First-principles data

Compound & Method & Remark & Standard deviation over sites of the occupied Kohn-Sham defect level, charge 0 [eV] \\
\hline
oxygen vacancy in 1:1:1 amorphous In-Ga-Mg oxide (In:Ga:Mg cation ratio) & HSE06 & a learned potential made the glass; probably too shallow; leaves out levels buried in the valence band & 0.43 \\